Calculated properties

Within r²SCAN+rVV10, Sn atom occupying the B lattice site of a freestanding h-BN single layer (remark: the conduction band edge is a weakly bound state; such values missed their lab check) is found to have a transition level below conduction band (0/-1) of 3.19 eV. Within transition-state theory on HSE06-D3(BJ)//r²SCAN+rVV10 with a ωB97M-V cluster correction, the reaction Br* + H* → HBr(g) (recombinative desorption) at two bonded surface atoms (Si-Br and Si-H) on otherwise hydrogen-terminated Si(110) surface (surface cell area 1.25 nm²) (remark: r2SCAN+rVV10 missed its lab check on barriers; the products lie above the transition state; the saddle may be that of another motion) is found to have a log10 of the rate constant of crossing the barrier in s⁻¹ (400 °C) of -8.8, a log10 of the rate constant of crossing the barrier in s⁻¹ (600 °C) of -3.7, a log10 of the rate constant of crossing the barrier in s⁻¹ (800 °C) of -0.5 and a log10 of the rate constant of crossing the barrier in s⁻¹ (1000 °C) of 1.7. Within rev-vdW-DF2, the surface reaction WOCl₄_ads → WCl₄_ads + O_ads on single-crystal W(110) (remark: it probably has a faster way to split) is found to have a W-O distance in the transition state (breaking bond) of 2.40 Å, a magnitude of the transition state's imaginary frequency (rigid slab) of 152 cm-1, a net Bader charge on the adsorbate in the transition state of -1.85 e and a zero-point correction to the forward barrier of -0.01 eV. Within r²SCAN, the Σ33 (118)[1-10] symmetric tilt grain boundary in bcc Mo is found to have a shortest Mo-Mo distance of 2.43 Å.